compound	symmetry	system	method	remark	substitution energy E_sub [eV]
mercury zinc oxide (HgZn2O3)	Fdd2	point defect In_Zn (site 1 of 3), 1 in 8	optPBE-vdW	doubtful: it includes the strain energy of another functional's geometry	-0.2
Cu2C3S3	P-1	Re replacing S (site 1 of 3), sublattice concentration 1/12	DFT (PBEsol)	-	4.5